Simulation summary

## ordered Na2MgSe0.5S1.5 in Pmm2, orthorhombic
GGA-PBEsol results
volume: 25.3 Å³/atom

## ordered Zn2Ge0.5Si0.5O4 in I-4, tetragonal, +1.5% uniaxial strain along [001]
SevenNet-l3i5+D3(BJ) (machine-learned potential) results
volume: 12.0 Å³/atom

## Ru3Ir2Co in P-3m1, trigonal
PET-OMat-S (machine-learned potential) results
bulk modulus: 279 GPa

## TaZrN2 in P-6, hexagonal
GGA-PBEsol results
formation energy: -1.50 eV/atom